4H-silicon carbide [P63mc, #186], beryllium on the silicon site adjacent to titanium on the silicon site (Be_Si–Ti_Si) by r²SCAN -> acceptor level (−/0) above E_v 0.21 eV, double acceptor level (2−/−) above E_v 0.75 eV
BiRhSe [P213], Se vacancy by r2SCAN with HSE06 band edges (remark: further charges may be stable) -> transition level (0/2+) above E_v 0.23 eV, transition level (0/2+) below E_c 0.47 eV
bismuth disulfide [C2/m, #12], bromine on the sulfur site (Br_S), site multiplicity 4, Wyckoff letter i, coordinates 0.16, 0, 0.84 by r2SCAN+rVV10 with HSE06 band edges -> transition level (−/+) above E_v 1.27 eV, transition level (−/+) below E_c 0.42 eV
benzene chromium tricarbonyl [P21/m, #11], vacant chromium site (Va_Cr) by DD-RSH-CAM -> acceptor level (−/0) above E_v 1.94 eV, acceptor level (−/0) below E_c 3.98 eV, double acceptor level (2−/−) above E_v 4.64 eV, double acceptor level (2−/−) below E_c 1.28 eV
thorium nitride bromide [P4/nmm, #129], oxygen on the nitrogen site (O_N) by r2SCAN+rVV10 with HSE06 band edges -> donor level (0/+) above E_v 3.60 eV, donor level (0/+) below E_c 0.02 eV
rutile tin dioxide [P42/mnm, #136], molybdenum on the tin site (Mo_Sn) by r2SCAN with HSE06 band edges (remark: further charges may be stable) -> double donor level (+/2+) above E_v 1.43 eV, double donor level (+/2+) below E_c 1.41 eV
cubic yttrium oxide [Ia-3, #206], aluminum on the yttrium site adjacent to nitrogen on the oxygen site (Al_Y–N_O) by PBE0 -> transition level (3+/4+) above E_v 1.58 eV, triple donor level (2+/3+) above E_v 2.23 eV, transition level (0/2+) above E_v 2.67 eV, acceptor level (−/0) above E_v 3.18 eV
α-alumina, carbon on the oxygen site adjacent to zirconium on the aluminum site (C_O–Zr_Al) by r²SCAN (remark: C_O–Zr_Al(-2) is lower with its parts further apart; C_O–Zr_Al(-2) has rearranged away from the named sites; the host may rearrange around C_O–Zr_Al(-2)) -> double acceptor level (2−/−) above E_v 6.85 eV